Calculated properties

The (Si_N–H_i) defect complex in beta-Si3N4 in P63/m (charge +1, spin 1/2, on the N site with 3 Si at a mean 1.74 Å, about Cs symmetry, nucleus: Si with 1 H at 1.47 Å and 3 Si at 2.19 to 2.36 Å, part of the defect and with the most spin) was studied in DD-PBE0 on HSE06 geometries (remark: this charge is never the stable one), where its net spin on the atom (in its Voronoi cell) equals 0.380 electrons.
N_i in 3C-SiC (3C polytype, charge +2, spin 1/2, about C2v symmetry, nucleus: Si with 4 C at 1.86 to 1.89 Å, 4.38 Å from the atom with the most spin, mean of 4 alike) was studied in r2SCAN on HSE06 geometries, where its net spin on the atom (in its Voronoi cell) equals 0.006 electrons.